Simulation summary

At the PBEsol ΔSCF on r2SCAN geometries level, a complex of Be substituting for Ga and S substituting for O in monoclinic Ga2O3 (charge +3, on the O site with 4 Ga at 1.87 to 2.07 Å and the Ga site with 6 O at 1.94 to 2.07 Å, atom: Be with 3 O at 1.58 to 1.65 Å and 1 S at 2.12 Å, part of the defect) (remark: such values missed their lab check, which had only other elements) shows a core-level Be 1s binding-energy shift (relative to Be on Ga's site at charge -1) of 1.61 eV.

According to LAK ΔSCF on r2SCAN geometries, an O atom (bonded to 3 Hf at 1.99 to 2.31 Å; 2.7 Å from the defect's centre; 4.0 Å into the amorphous HfO2 from the electrode's outer plane) at interstitial O (1.9 Å into the amorphous HfO2 from the electrode's outer plane) in a stack of amorphous HfO2 capacitor with TiN(001) electrodes (remark: atoms' shifts narrowly missed their lab check; one small model of the interface; the stack has a lower, rebuilt form; includes a wider rearrangement of the stack; atoms move off their sites) has a core-level O 1s binding-energy shift (relative to the same atom without the defect) of -0.32 eV.

At the ωB97M-V/SMD//B3LYP-D4 level, the fourth transition state in the aqueous cleavage of the Zr-O bond of Zr(OSiH3)2(OH)-OSiH3 (a cluster model of a silicate of Zr) by HF2⁻ (3 further explicit waters, etchant at 1 mol/L, a path on which the metal first binds the new group; at this point: Zr-O breaks) shows a Zr-O Wiberg bond order (bond to the leaving group) of 0.04, an intrinsic atomic orbital charge on the central Zr of 1.81 e and an intrinsic atomic orbital charge on the leaving O of -0.89 e.

According to r2SCAN+rVV10, Y,W-codoped polar orthorhombic HfO2 (Pca2₁) with 6.25% Y and 3.12% W on the cation sites (no applied stress, one SQS realization with cell contents Hf29Y2WO64) has a density of 10.201 g/cm³ and an effective polar phonon frequency of 304 cm-1.

At the DFT-r2SCAN level, a recoiling W atom in WS2 (2H polytype, bonded to 6 S, 150-atom cell at 0 K, at r2SCAN+rVV10's lattice, kicked about 3° off [0001], 48° from pointing at a bonded neighbour, on a line that passes 0.2 Å from the S atom 4.7 Å ahead, one trajectory after a recoil of 15.7 eV) (remark: not checked against measurements) shows a potential energy over the perfect crystal's (at the trajectory's highest frame) of 13.69 eV.

According to r2SCAN on r2SCAN+rVV10 geometries, the reaction Ge-O + NH3 → Ge-NH2 + H-O of one molecule with one Ge-O bond in vitreous GeO2 (lowest value found among bonds of this type) (remark: the same calculation in r2SCAN+rVV10 missed its lab check on reaction energies; a learned potential made the glass) has a reaction energy (from the free gas and the empty glass, negative if favourable) of -0.62 eV.

At the DFT-HSE06 level, a complex of a substitutional Mg impurity and a substitutional O impurity in diamond (C) (charge +2, spin 1, about C3v symmetry, nucleus: C with 4 C at 1.48 to 1.55 Å, 1.48 Å from the atom with the most spin, mean of 3 alike) shows a principal ¹³C hyperfine value (smallest in size) of -5.58 MHz, a principal ¹³C hyperfine value (middle in size) of -8.55 MHz, a principal ¹³C hyperfine value (largest in size) of -9.00 MHz and a core-polarization part of the isotropic ¹³C hyperfine coupling of 0.12 MHz.

At the ωB97M-V//ωB97X-D3(BJ) level, the gas-phase abstraction Rh(MeCp)(chd) + Br → Rh(cyclo[CH2CHCHCHCHCH])(MeCp) + HBr (chd: 1,3-cyclohexadiene) (remark: this method missed its lab check on transition metals' reaction enthalpies) shows a reaction enthalpy at 298 K of -19.9 kJ/mol, a Gibbs energy of reaction at 100 °C and 1 bar of -34.1 kJ/mol, a Gibbs energy of reaction at 200 °C and 1 bar of -38.0 kJ/mol, a Gibbs energy of reaction at 300 °C and 1 bar of -42.0 kJ/mol and a Gibbs energy of reaction at 400 °C and 1 bar of -45.9 kJ/mol.

According to ωB97M-V/C-PCM//B3LYP-D4, acidic W–O hydrolysis (cluster: WO2(OH)-OWO2OH, model for: WO3, etchant: aq. H3O⁺) (no further explicit waters, etchant at 1 mol/L, hydrolysis) (remark: this method missed its lab check; the change with temperature is unreliable; rough, as its top isn't a saddle; the metal has fewer neighbors than in many solids, so may react far more easily than its film; the metal may hold too few waters; with so few waters the barrier may be far off; ωB97M-V's barriers on metals are below measured ones; forms with a further bridge, which can be much lower, were left out) has a log10 of the Eyring rate per bond in s⁻¹ (80 °C, 1 mol/L of etchant) of 1.8 and a log10 of the Eyring rate per bond in s⁻¹ (160 °C, 1 mol/L of etchant) of 2.6.

At the rev-vdW-DF2 level, atomic phosphorus incorporated interstitially just below the Si-terminated (011) facet of PtSi (with b < a < c, P loading of 1.3 atoms/nm², energetically preferred site 2.37 to 4.73 Å deep) (remark: metastable, as a structure with a displaced host atom lies lower) shows a vibrational frequency of P in the fixed host (lowest of three modes) of 321 cm⁻¹, a vibrational frequency of P in the fixed host (middle of three modes) of 346 cm⁻¹ and a vibrational frequency of P in the fixed host (highest of three modes) of 420 cm⁻¹.

At the ωB97M-V/SMD//B3LYP-D4 level, the aqueous AlCl2(H2O)-NHAl(OH)2(H2O) + HF + H3O⁺ reaction (Al–N cleavage, AlN cluster model) (with 3 extra waters treated explicitly, 1 mol L⁻¹ preassembled etchant, metal first coordinates the incoming group) (remark: this method missed its lab check; the metal has fewer neighbors than in many solids, so may react far more easily than its film; the metal may hold too few waters; ωB97M-V's barriers on metals are below measured ones; forms with a further bridge, which can be much lower, were left out) shows a Gibbs energy barrier at 25 °C (largest rise from the reactants or any minimum reached first) of 59.3 kJ/mol and a log10 of the Eyring rate per bond in s⁻¹ (25 °C, 1 mol/L of preassociated etchant) of 2.4.

According to r2SCAN+rVV10//rev-vdW-DF2, an adlayer of Al(CH3) on Al/Ru-terminated RuAl(110) (1.01 nm² cell) (remark: not checked against measurements; the slab's lower magnetic state isn't used) has a mean formation energy per adsorbate (1.0 per nm², against Al(s), CH4(g) and H2(g)) of -1.01 eV, a mean formation energy per adsorbate (6.9 per nm², against Al(s), CH4(g) and H2(g)) of -1.37 eV, a mean formation energy per adsorbate (7.9 per nm², against Al(s), CH4(g) and H2(g)) of -1.39 eV, a mean formation energy per adsorbate (8.9 per nm², against Al(s), CH4(g) and H2(g)) of -1.15 eV and a mean formation energy per adsorbate (9.9 per nm², against Al(s), CH4(g) and H2(g)) of -0.98 eV.